GeSb4Te4 (space group P-3m1, No. 164) was studied in r²SCAN+rVV10, where its interband ε2 (0.5 eV) equals 28, its interband ε2 (0.75 eV) equals 31, its interband ε2 (1 eV) equals 44, its interband ε2 (1.25 eV) equals 67, its interband ε2 (1.5 eV) equals 73 and its interband ε2 (2 eV) equals 47.
Within r²SCAN+rVV10, SrRhSn (space group P4/nmm, No. 129) is found to have an interband ε2 (3 eV) of 8.4 and an interband ε2 (5 eV) of 3.4.
InSn3 (space group P21/m, No. 11) was studied in r2SCAN meta-GGA, where its interband ε2 (0.5 eV) equals 179, its interband ε2 (0.75 eV) equals 113, its interband ε2 (1 eV) equals 74, its interband ε2 (1.25 eV) equals 58, its interband ε2 (1.5 eV) equals 47 and its interband ε2 (2 eV) equals 27.
ScMgAg (space group I4mm) was studied in r2SCAN meta-GGA, where its interband ε2 (3 eV) equals 7.7 and its interband ε2 (5 eV) equals 6.5.